Q: What does r2SCAN+rVV10 give for Bi2Ni (#12)?
A: The formation energy is 0.04 eV/atom.

Q: What does DFT (r2SCAN) give for ThGd2Si6 (#191)?
A: The largest atomic moment is 7.11 μB, the magnetisation is 0.00 T, the size of the spin polarisation at Fermi level is 0.0 % and the lead of parallel spins over the best other order is -33 meV per magnetic atom.